DFT results

1. SrInSn₄ (F4̄3m, no. 216): DFT-r2SCAN unscreened Drude plasma energy 4.34 eV, energy of the lowest plasmon mode 12.31 eV, −Re(ε)/Im(ε) at a wavelength of 633 nm 0.97, solar absorptance at zero transmittance 21 %, visible light transmittance of a 10 nm film 18 %, absorptive part ε2 of the interband dielectric function averaged from 800 to 2500 nm 90
2. Y2MgZn3Ga4 (P-4m2): DFT-r2SCAN width of the hyperbolic frequency range 0.00 eV, absorptive part ε2 of the interband dielectric function averaged from 800 to 2500 nm 32